R3m MoS2(0001) on P213 ZrOS(110) | r²SCAN+rVV10 with HSE06 band edges | valence band lineup (film measured from the substrate) 1.03 eV | conduction band lineup (film measured from the substrate) -1.04 eV
CaMnO3(010) with a Ni(100) overlayer | r²SCAN+rVV10 (remark: this method failed a lab check: work of separation) | work of separation (WoS) 3.25 J/m²
Bi2Se3O10(110) with an YSb(100) overlayer | r²SCAN+rVV10 | minimum distance across the interface d_min 2.22 Å | interfacial dipole 0.470 eV
P-4m2 AlGaAs2(001) [zincblende (100)] on I-42m Cu2CdSnS4(001) | r²SCAN+rVV10 | work of separation (WoS) 1.20 J/m² | minimum distance across the interface d_min 2.34 Å | interfacial dipole 0.615 eV